Computed values

With DFT-PBE, we obtain for tetragonal FeSb2O6 [P42/mnm, No. 136] a formation enthalpy of -1.3 eV atom⁻¹. With r2SCAN+U, we obtain for monoclinic MnCrO3(OH) [Cc, No. 9] a formation enthalpy of -1.9 eV atom⁻¹. Calculations on cubic LiTl2InF6 [Fm-3m, No. 225] with DFT-HSE06 yield a formation enthalpy of -2.4 eV atom⁻¹. With DFT-r2SCAN, we obtain for rhombohedral KMnO4 [R3m, No. 160] (spin-paired calculation) a formation enthalpy of -1.5 eV atom⁻¹. Experimentally, KMnO4 (Pnma) has a formation enthalpy of -813.4 kJ/mol (298 K). Calculations on tetragonal RbVN2 [I-42d, No. 122] with DFT-PBE yield a formation enthalpy of -0.7 eV atom⁻¹. With DFT-PBE, we obtain for tetragonal EuSe2 [I4/mcm, No. 140] a formation enthalpy of -1.4 eV atom⁻¹. With DFT-r2SCAN, we obtain for tetragonal Ba3Sc4O9 [I4/mmm, No. 139] a formation enthalpy of -3.5 eV atom⁻¹. Calculations on RbPt2Al2 [I4/mmm] with DFT-r2SCAN yield a formation enthalpy of -0.6 eV atom⁻¹. With DFT-HSE06, we obtain for KLa2NbO6 [C2/m] a formation enthalpy of -3.1 eV atom⁻¹. Calculations on orthorhombic KAgNiF5 [Pmmm, No. 47] with r2SCAN+U yield a formation enthalpy of -2.0 eV atom⁻¹. With r2SCAN+rVV10, we obtain for orthorhombic K2CuSbSe4 [C222, No. 21] a formation enthalpy of -0.7 eV atom⁻¹. With r2SCAN+D4, we obtain for monoclinic CNSBr [P21, No. 4] a formation enthalpy of 0.4 eV atom⁻¹.